Calculated properties

crystal; symmetry; case; functional; total (electronic + ionic) dielectric constant
LaLuMgO6Si; No. 146; -; DFT (r2SCAN); 20
BeCd4Te5; No. 82; at a pressure of 2 GPa; r2SCAN+D3(BJ); 10